{"formula": "monoclinic SnWMoS6", "sg": "Cm", "case": "+1% uniaxial strain along [010]", "xc": "DFT-LDA", "theoretical VBM–CBM gap [eV]": 0.29}